SrPbV2O8 (P-3), fixed SrGeV2O8 cell
functional: PBEsol+DMFT
largest screened d-shell local moment in the paramagnetic phase: 0.000 μ_B
maximum equal-time d-shell moment: 1.479 μ_B

TiMnTe4 (P-3m1)
functional: PBEsol+DMFT
largest screened d-shell local moment in the paramagnetic phase: 3.093 μ_B
maximum equal-time d-shell moment: 3.327 μ_B

Mo4SiGe (I422)
functional: PBEsol+DMFT
largest screened d-shell local moment in the paramagnetic phase: 0.101 μ_B
maximum equal-time d-shell moment: 1.772 μ_B
m*/m_band: 1.127

HfZrTiTe6 (P3m1)
functional: PBEsol+DMFT
largest screened d-shell local moment in the paramagnetic phase: 0.121 μ_B
maximum equal-time d-shell moment: 1.519 μ_B
m*/m_band: 1.083

WVSe3Te (P3m1)
functional: PBEsol+DMFT
largest screened d-shell local moment in the paramagnetic phase: 0.787 μ_B
maximum equal-time d-shell moment: 2.021 μ_B
m*/m_band: 1.590

PdGe2TeS4Se (P1)
functional: PBEsol+DMFT
largest screened d-shell local moment in the paramagnetic phase: 0.035 μ_B
maximum equal-time d-shell moment: 0.954 μ_B

V3Mo2 (I4/mmm)
functional: PBEsol+DMFT
largest screened d-shell local moment in the paramagnetic phase: 0.173 μ_B
maximum equal-time d-shell moment: 1.859 μ_B
m*/m_band: 1.206

HfIrCo4 (F-43m)
functional: PBEsol+DMFT
largest screened d-shell local moment in the paramagnetic phase: 0.700 μ_B
maximum equal-time d-shell moment: 1.573 μ_B
m*/m_band: 1.949